Computed values

[r²SCAN + spin-orbit coupling] ordered ZnTe0.5Se0.5 (R3m, no. 160) (remark: The undoped crystal's own electrons and holes change the coefficient by 10 μV/K or more up to 10¹⁸ per cm³ at 900 K, and the second set's often at heavier doping and lower temperature too. Those values hang on the gap, and on giving electrons and holes the same relaxation time. r2SCAN usually makes a gap too narrow. HSE06 gives these bands a gap of 1.26 eV): Seebeck coefficient along a at zero doping and T = 600 K = -186 μV/K, Seebeck coefficient along a at zero doping and T = 900 K = -150 μV/K, undoped thermopower at 600 K with ∇T along c = -697 μV/K, undoped thermopower at 900 K with ∇T along c = -494 μV/K